When TiNbMn₂Fe₂ (Cmc2₁, orthorhombic) is calculated with LDA, the Mn–neighbour distance averaged over the 6 closest atoms is 2.335 Å.

We ran PBEsol on MnVInB2 (C2/m) and found that its Mn–neighbour distance averaged over the 6 closest atoms is 2.174 Å and its V–neighbour distance averaged over the 6 closest atoms is 2.194 Å.

We ran PBEsol on Mn₃VIn₂B₄ (Cm, monoclinic) and found that its Mn–neighbour distance averaged over the 6 closest atoms is 2.145 Å and its V–neighbour distance averaged over the 6 closest atoms is 2.184 Å.